Computed values

| Crystal | Space group | Functional | Minimum optical phonon frequency ω_min at the Γ point (imaginary modes negative) [cm-1] |
|---|---|---|---|
| hexagonal Pt2YGe | P63/mmc | PET-OMat-S (machine-learned potential) | 62.11 |